Calculated properties

* NaNpO<sub>2</sub>(OH)<sub>2</sub> in P2<sub>1</sub>2<sub>1</sub>2<sub>1</sub>: r2SCAN magnetisation 0.26 T
* ErPd2Si in Pnma: r2SCAN field gradient Vzz (Pd) -6.15 ×10²¹ V/m², field gradient's asymmetry (Pd) 0.63, quadrupole coupling size (Pd) 98.2 MHz, highest NQR line (Pd) 27.6 MHz, field gradient Vzz (Si) 1.90 ×10²¹ V/m², field gradient's asymmetry (Si) 0.66